DFT results

vdW-DF-cx run on Fe₆GaGe (iron gallium germanide) (P-6m2), neutral nitrogen interstitial defect, 24-atom supercell, referenced to the pure elements (remark: doubtful: it includes the strain energy of another functional's geometry) finished: ΔEf = -0.63 eV
r2SCAN meta-GGA run on sodium fluorotitanate (P-31m), neutral sodium self-interstitial, 27-atom supercell, referenced to the pure elements finished: ΔEf = -1.16 eV